DFT results

We ran ωB97M-V/SMD//B3LYP-D4 on the aqueous cleavage of the Ga-O bond of Ga(OH)2(H2O)-OSi(OH)3 (a cluster model of a silicate of Ga) by F⁻ (3 further explicit waters, etchant at 1 mol/L, a path on which the metal first binds the new group) (remark: this method missed its lab check; the metal has fewer neighbors than in many solids, so may react far more easily than its film; the metal may hold too few waters; ωB97M-V's barriers on metals are below measured ones; forms with a further bridge, which can be much lower, were left out) and found that its electronic part (gas phase) of the Gibbs activation barrier at 25 °C is 51.0 kJ/mol, its continuum solvation correction ΔΔG_solv to the free-energy barrier at 25 °C is 6.6 kJ/mol, its ΔZPE term of the free-energy barrier ΔG‡ at 25 °C is -7.9 kJ/mol, its ΔH‡_thermal (25 °C, excl. ZPE) is -4.9 kJ/mol and its −TΔ‡S (25 °C) is 10.5 kJ/mol.
When the aqueous cleavage of the Si-O bond of Si((CH2)3NH2)(OH)2-OSiH3 (a cluster model of a low-k film or a silane's monolayer) by HF (3 further explicit waters, etchant at 1 mol/L, associative path) is calculated with ωB97M-V/SMD//B3LYP-D4 (remark: this method missed its lab check), the electronic part (gas phase) of the Gibbs activation barrier at 25 °C is 34.4 kJ/mol, the continuum solvation correction ΔΔG_solv to the free-energy barrier at 25 °C is 13.6 kJ/mol, the ΔZPE term of the free-energy barrier ΔG‡ at 25 °C is -0.6 kJ/mol, the ΔH‡_thermal (25 °C, excl. ZPE) is -2.6 kJ/mol and the −TΔ‡S (25 °C) is 8.9 kJ/mol.
When the aqueous oxidation of the Si-Si bond of SiH3-SiH3 (a cluster model of silicon) by H2O2 with F⁻ (3 further explicit waters, etchant at 1 mol/L, its parts already together, multistep oxidation) is calculated with ωB97M-V/SMD//B3LYP-D4 (remark: this method missed its lab check), the electronic part (gas phase) of the Gibbs activation barrier at 25 °C is -0.7 kJ/mol, the continuum solvation correction ΔΔG_solv to the free-energy barrier at 25 °C is 62.1 kJ/mol, the ΔZPE term of the free-energy barrier ΔG‡ at 25 °C is -5.5 kJ/mol, the ΔH‡_thermal (25 °C, excl. ZPE) is 0.9 kJ/mol and the −TΔ‡S (25 °C) is 44.6 kJ/mol.
When the aqueous cleavage of the Si-H bond of Si(OSiH3)3-H (a cluster model of silicon's native oxide) by F⁻ with NH4⁺ (3 further explicit waters, etchant at 1 mol/L, its parts already together, associative path) is calculated with ωB97M-V/SMD//B3LYP-D4 (remark: this method missed its lab check; B3LYP-D4 and ωB97M-V disagree, so the saddle may be misplaced), the electronic part (gas phase) of the Gibbs activation barrier at 25 °C is 7.4 kJ/mol, the continuum solvation correction ΔΔG_solv to the free-energy barrier at 25 °C is 12.6 kJ/mol, the ΔZPE term of the free-energy barrier ΔG‡ at 25 °C is -6.1 kJ/mol, the ΔH‡_thermal (25 °C, excl. ZPE) is -3.2 kJ/mol and the −TΔ‡S (25 °C) is 66.9 kJ/mol.
When the aqueous cleavage of the B-O bond of B(OH)2-OPO(OH)2 (a cluster model of borophosphosilicate glass) by HF2⁻ (3 further explicit waters, etchant at 1 mol/L, associative path) is calculated with ωB97M-V/SMD//B3LYP-D4 (remark: this method missed its lab check), the electronic part (gas phase) of the Gibbs activation barrier at 25 °C is 11.5 kJ/mol, the continuum solvation correction ΔΔG_solv to the free-energy barrier at 25 °C is 15.3 kJ/mol, the ΔZPE term of the free-energy barrier ΔG‡ at 25 °C is -0.4 kJ/mol, the ΔH‡_thermal (25 °C, excl. ZPE) is -3.5 kJ/mol and the −TΔ‡S (25 °C) is 10.2 kJ/mol.
When the aqueous cleavage of the Si-Si bond of SiH3-SiH3 (a cluster model of silicon) by F⁻ with NH4⁺ (3 additional explicit water molecules, 1 M preassociated etchant, associative pathway) is calculated with ωB97M-V/SMD//B3LYP-D4 (remark: this method missed its lab check; rough, as its top isn't a saddle), the electronic part (gas phase) of the Gibbs activation barrier at 25 °C is 139.2 kJ/mol, the continuum solvation correction ΔΔG_solv to the free-energy barrier at 25 °C is -92.7 kJ/mol, the ΔZPE term of the free-energy barrier ΔG‡ at 25 °C is 0.9 kJ/mol, the ΔH‡_thermal (25 °C, excl. ZPE) is 3.5 kJ/mol and the −TΔ‡S (25 °C) is 38.8 kJ/mol.
We ran ωB97M-V/SMD//B3LYP-D4 on Si nitride Si-N bond cleavage by F⁻ (Si(OH)3-NH2 cluster, water as solvent) (1 further explicit water, etchant at 1 mol/L, associative path) (remark: this method missed its lab check; with so few waters the separated reactants lie too high, so the etchant seems too reactive; ωB97M-V's Si-N barriers are far below those from measured etch rates) and found that its electronic part (gas phase) of the Gibbs activation barrier at 25 °C is 13.2 kJ/mol, its continuum solvation correction ΔΔG_solv to the free-energy barrier at 25 °C is 10.4 kJ/mol, its ΔZPE term of the free-energy barrier ΔG‡ at 25 °C is -2.9 kJ/mol, its ΔH‡_thermal (25 °C, excl. ZPE) is -3.6 kJ/mol and its −TΔ‡S (25 °C) is 7.6 kJ/mol.
When the aqueous-phase oxidation of Ga(OH)2(H2O)-AsH2 (a model cluster for GaAs) with H2O2 at the Ga-As bond (1 M etchant, +3 explicit H2O, multi-step oxidation) is calculated with ωB97M-V/SMD//B3LYP-D4 (remark: this method missed its lab check; B3LYP-D4 and ωB97M-V disagree, so the saddle may be misplaced; probably too high, as this functional overestimates saddles with a long O-O bond; the metal has fewer neighbors than in many solids, so may react far more easily than its film; the metal may hold too few waters; ωB97M-V's barriers on metals are below measured ones), the electronic part (gas phase) of the Gibbs activation barrier at 25 °C is 159.3 kJ/mol, the continuum solvation correction ΔΔG_solv to the free-energy barrier at 25 °C is -29.6 kJ/mol, the ΔZPE term of the free-energy barrier ΔG‡ at 25 °C is -10.8 kJ/mol, the ΔH‡_thermal (25 °C, excl. ZPE) is 1.9 kJ/mol and the −TΔ‡S (25 °C) is -3.8 kJ/mol.
When Ge–O scission in Ge(OH)3-OH by H3PO4(aq) (extra explicit waters: 3, etchant: 1 M, mechanism: associative) is calculated with ωB97M-V/SMD//B3LYP-D4 (remark: this method missed its lab check), the electronic part (gas phase) of the Gibbs activation barrier at 25 °C is -118.0 kJ/mol, the continuum solvation correction ΔΔG_solv to the free-energy barrier at 25 °C is 95.8 kJ/mol, the ΔZPE term of the free-energy barrier ΔG‡ at 25 °C is 1.2 kJ/mol, the ΔH‡_thermal (25 °C, excl. ZPE) is -4.5 kJ/mol and the −TΔ‡S (25 °C) is 64.1 kJ/mol.
When the aqueous Si(OH)3-CH(SiH3)2 + F⁻ reaction (Si-C cleavage, SiC or SiCO cluster model) (extra explicit waters: 3, etchant: 1 M, mechanism: associative) is calculated with ωB97M-V/SMD//B3LYP-D4 (remark: this method missed its lab check), the electronic part (gas phase) of the Gibbs activation barrier at 25 °C is -63.8 kJ/mol, the continuum solvation correction ΔΔG_solv to the free-energy barrier at 25 °C is 101.7 kJ/mol, the ΔZPE term of the free-energy barrier ΔG‡ at 25 °C is 10.5 kJ/mol, the ΔH‡_thermal (25 °C, excl. ZPE) is -4.0 kJ/mol and the −TΔ‡S (25 °C) is 62.6 kJ/mol.
When the aqueous cleavage of the Si-O bond of SiH3-OSiH3 (a cluster model of hydrogen silsesquioxane) by acid hydrolysis with H3O⁺ (3 further explicit waters, etchant at 1 mol/L, associative path) is calculated with ωB97M-V/SMD//B3LYP-D4 (remark: this method missed its lab check; probably too high, as the hydronium must stay beside the bond), the electronic part (gas phase) of the Gibbs activation barrier at 25 °C is -7.9 kJ/mol, the continuum solvation correction ΔΔG_solv to the free-energy barrier at 25 °C is 17.4 kJ/mol, the ΔZPE term of the free-energy barrier ΔG‡ at 25 °C is 7.6 kJ/mol, the ΔH‡_thermal (25 °C, excl. ZPE) is -4.6 kJ/mol and the −TΔ‡S (25 °C) is 59.7 kJ/mol.
When the aqueous cleavage of the Hf-O bond of Hf(OH)3-OZr(OH)3 (a cluster model of doped or mixed HfO2) by HF with H3O⁺ (3 additional explicit water molecules, 1 M preassociated etchant, incoming ligand binds to the metal first) is calculated with ωB97M-V/SMD//B3LYP-D4 (remark: this method missed its lab check; another path, with a much lower barrier, may be taken instead; the metal has fewer neighbors than in many solids, so may react far more easily than its film; the metal may hold too few waters; ωB97M-V's barriers on metals are below measured ones; forms with a further bridge, which can be much lower, were left out), the electronic part (gas phase) of the Gibbs activation barrier at 25 °C is 94.2 kJ/mol, the continuum solvation correction ΔΔG_solv to the free-energy barrier at 25 °C is -32.3 kJ/mol, the ΔZPE term of the free-energy barrier ΔG‡ at 25 °C is 4.1 kJ/mol, the ΔH‡_thermal (25 °C, excl. ZPE) is -4.2 kJ/mol and the −TΔ‡S (25 °C) is 8.6 kJ/mol.
When the aqueous oxidation of the Ge-S bond of GeH2(OH)-SGeH3 (a cluster model of GeS2) by Br2 (3 further explicit waters, etchant at 1 mol/L, multistep oxidation) is calculated with ωB97M-V/SMD//B3LYP-D4 (remark: this method missed its lab check; the vibrations don't confirm a saddle; B3LYP-D4 and ωB97M-V disagree, so the saddle may be misplaced), the electronic part (gas phase) of the Gibbs activation barrier at 25 °C is -49.2 kJ/mol, the continuum solvation correction ΔΔG_solv to the free-energy barrier at 25 °C is 15.7 kJ/mol, the ΔZPE term of the free-energy barrier ΔG‡ at 25 °C is 6.4 kJ/mol, the ΔH‡_thermal (25 °C, excl. ZPE) is -0.1 kJ/mol and the −TΔ‡S (25 °C) is 58.4 kJ/mol.
When the oxidative attack of peracetic acid on the Si–Ge bond of SiH(SiH3)2–GeH3 (a cluster mimicking SiGe) in aqueous medium (3 additional explicit water molecules, 1 M etchant, single-step oxidation) is calculated with ωB97M-V/SMD//B3LYP-D4 (remark: this method missed its lab check; ωB97M-V's barriers for Ge and SiGe are far above those from measured etch rates), the electronic part (gas phase) of the Gibbs activation barrier at 25 °C is 120.4 kJ/mol, the continuum solvation correction ΔΔG_solv to the free-energy barrier at 25 °C is -46.7 kJ/mol, the ΔZPE term of the free-energy barrier ΔG‡ at 25 °C is -3.0 kJ/mol, the ΔH‡_thermal (25 °C, excl. ZPE) is -0.7 kJ/mol and the −TΔ‡S (25 °C) is 56.2 kJ/mol.
We ran ωB97M-V/SMD//B3LYP-D4 on wet-chemical Si-Ge bond oxidation in SiGe (SiH2(GeH3)-GeH3 cluster) by aqueous H2O2 containing NH3 (stepwise oxidation mechanism, with 3 additional explicit waters, etchant as a preformed complex at 1 M) (remark: this method missed its lab check; ωB97M-V's barriers for Ge and SiGe are far above those from measured etch rates) and found that its electronic part (gas phase) of the Gibbs activation barrier at 25 °C is 82.1 kJ/mol, its continuum solvation correction ΔΔG_solv to the free-energy barrier at 25 °C is -57.8 kJ/mol, its ΔZPE term of the free-energy barrier ΔG‡ at 25 °C is 8.7 kJ/mol, its ΔH‡_thermal (25 °C, excl. ZPE) is -1.3 kJ/mol and its −TΔ‡S (25 °C) is 59.0 kJ/mol.
When the aqueous cleavage of the Si-N bond of Si(OPO(OH)2)(OH)2-NHSiH3 (a cluster model of nitride in phosphoric acid) by OH⁻ (extra explicit waters: 3, etchant: 1 M, mechanism: associative) is calculated with ωB97M-V/SMD//B3LYP-D4 (remark: this method missed its lab check; ωB97M-V's Si-N barriers are far below those from measured etch rates), the electronic part (gas phase) of the Gibbs activation barrier at 25 °C is 151.4 kJ/mol, the continuum solvation correction ΔΔG_solv to the free-energy barrier at 25 °C is -96.6 kJ/mol, the ΔZPE term of the free-energy barrier ΔG‡ at 25 °C is 0.7 kJ/mol, the ΔH‡_thermal (25 °C, excl. ZPE) is -1.4 kJ/mol and the −TΔ‡S (25 °C) is 3.6 kJ/mol.